CaHfCl6 (P312) was studied in r²SCAN+rVV10, where its formation energy equals -2.41 eV/atom.
Within r²SCAN+rVV10, tetragonal NaZnPSe4 (I-4, No. 82) is found to have a volume of 27.0 Å³/atom.